Computed values

Compound  System  Method  Remark  Distance from Ta to its nearest bonded N neighbour [Å]  Longest Ta–N bond [Å]  Bond length between surface Ta and adsorbate F [Å]
distorted cubic TaN(100) without adsorbates  surface Ta atom (bonded to 5 N, and to F of the adsorbate; 0.5 Å below the adsorbate-free surface's top heavy atom; one of 2 alike) beside reacted CF4 (split into CF2 (on Ta) and 2 × F (on Ta)), coverage 0.65 per nm²  r2SCAN+rVV10  the thin slab distorts; the surface is metastable, as it has a lower form; other products may be lower  2.19  2.34  1.91